DFT results

Task: estimate the DFT-HSE06 result for N$_\text{O}$-F$_\text{i}$ in c-In$_2$O$_3$ (charge -1, spin 1/2, about C1 symmetry, nucleus: In with 5 O at 2.12 to 2.27 Å and 1 F at 2.22 Å, 2.57 Å from the atom with the most spin) (remark: a lower, rearranged state exists).
Answer: quadrupole coupling eQVzz/h of ¹¹⁵In -139 MHz, field-gradient asymmetry η 0.65, net spin on the atom (in its Voronoi cell) 0.014 electrons, net s spin on the atom (in its PAW sphere) -0.006 electrons, net p spin on the atom (in its PAW sphere) 0.003 electrons and net d spin on the atom (in its PAW sphere) 0.011 electrons

Q: What does DFT-HSE06 give for Al$_\text{Ga}$-Zn$_\text{Ga}$ in monoclinic InGaZnO$_4$ (P2/m, monoclinic) (Ga and Zn ordered in rows, charge 0, spin 1/2, about Cs symmetry, nucleus: In with 6 O at 2.15 to 2.23 Å, 4.42 Å from the atom with the most spin, mean of 2 alike) (remark: the sign means little, as η is near 1)?
A: The quadrupole coupling eQVzz/h of ¹¹⁵In is 153 MHz and the field-gradient asymmetry η is 0.91.